According to HSE06 hybrid DFT, TaNbWMo (F-43m) has a theoretical band gap of 0.00 eV.

According to r2SCAN meta-GGA, Ti10FeCo (I4/mmm) has a theoretical band gap of 0.00 eV.

According to HSE06 hybrid DFT, PbLa2ZrO6 (R32) has a theoretical band gap of 2.76 eV.

According to GW (G₀W₀@r²SCAN), barium orthovanadate (Ba3V2O8) (R-3m) ((0001)-plane biaxial strain: +1%) has a theoretical band gap of 6.25 eV. Experiment gives unstrained Ba3V2O8 (rhombohedral, R-3m) an optical gap of 4.0 eV (fundamental absorption boundary, optical absorption).

According to vdW-DF3-opt2, B19 MoRh ((100) biaxial strain, ε∥ = +2%, ε⊥ = 0) has a theoretical band gap of 0.00 eV. As measured, unstrained MoRh (phase not stated) has a band gap of 0 eV (a metal, no gap).

According to HSE06 hybrid DFT, Sn3Mo2SSe9 (P3m1) has a theoretical band gap of 0.00 eV.

At the HSE06 hybrid DFT level, MnRh2SeO8 (P2/m) (using the MnRh2TeO8 cell parameters) shows a theoretical band gap of 0.00 eV.

At the HSE06 hybrid DFT level, K2Sn2O5 (C2/m) shows a theoretical band gap of 2.92 eV.

At the HSE06 hybrid DFT level, RhCo6Pt (P-6m2) shows a theoretical band gap of 0.00 eV.

According to DFT-LDA, Y2CoNi4Si3 (P-4m2) (at 4 GPa) has a theoretical band gap of 0.00 eV.

At the HSE06+D3 level, Bi5SbS4Te5 (P3m1) ((0001)-plane biaxial strain: +2%) shows a theoretical band gap of 0.55 eV.

At the GW (G₀W₀@r²SCAN) level, MoClI3 (P63mc) shows a theoretical band gap of 2.47 eV.